Calculated properties

PBEsol run on HfZrIn [P4/nmm] finished: lowest optical phonon at the zone centre (negative if imaginary) = 68.28 cm⁻¹